Ti4Co3Ni5Sn4 [No. 215]
functional: DFT (PBE)
formation energy: -0.38 eV/atom